DFT-PBEsol predicts that Rb2Au2Zr2PN3 (space group Fmm2) has a D_calc of 5.461 g/cc, an avg. NN distance r_NN of 2.223 angstrom, a unit cell dimension a of 7.064 angstrom, a b-axis lattice constant of 8.630 angstrom, a cell parameter along the c axis of 16.37 angstrom and a mean distance between the zirconium site and the 3 closest atoms of 2.046 angstrom. revPBE+D3(BJ) predicts that Mg3ZnO4 (space group P4/mmm) (under uniaxial strain of -3% in the [001] direction) has a volume of 9.3 Å³ per atom. DFT-PBEsol predicts that ZnMn2Se4 (space group Fd-3m) (-1.5% biaxial strain in the (001) plane) has a volume of 20.2 Å³ per atom. MACE-MPA-0 (machine-learned potential) predicts that NiAl3 (space group R-3m) has a volume of 14.5 Å³ per atom.